DFT results

DFT-r2SCAN run on SiC (silicon carbide) [#216], (111) equi-biaxial tensile straining with free Poisson relaxation perpendicular to the plane finished: strain energy (at 24% biaxial strain) = 1260.7 meV/atom, strain energy (at 26% biaxial strain) = 1406.0 meV/atom
DFT-r2SCAN run on ZrO₂ (zirconia) [#14], tensile loading ∥ [010], lateral and shear stresses relaxed, baddeleyite structure, a < b < c, monoclinic angle β = 99° finished: strain energy (at 1% tensile strain) = 0.9 meV/atom, strain energy (at 2.5% tensile strain) = 5.6 meV/atom, strain energy (at 5% tensile strain) = 23.1 meV/atom, strain energy (at 7.5% tensile strain) = 52.0 meV/atom, strain energy (at 8.8% tensile strain) = 70.2 meV/atom, strain energy (at 10% tensile strain) = 90.3 meV/atom